First-principles data

[transition-state theory on ωB97M-V//r2SCAN+rVV10] SiOCH model surface of methylated a-SiO₂ (2.8 Si-CH₃/nm², 1.4 OH/nm²), reaction C3H9Si* + HNMe2 → C5H15NSi + H* (HNMe2 = dimethylamine) at a full inhibitor layer of (dimethylamino)trimethylsilane (bound by SiMe3(NMe2) + H* → SiC3H9* + C2H7N; 0.7 per nm²), surface cell area 1.45 nm², p = 10 Pa (remark: r2SCAN+rVV10 missed its lab check on layers' densities and losses; one patch of a glass that a learned potential made; the slab may have a lower form): Arrhenius activation energy of desorption of the gaseous product (250 °C) = 0.66 eV, log10 of the rate constant of desorption of the gaseous product in s⁻¹ (250 °C) = 11.8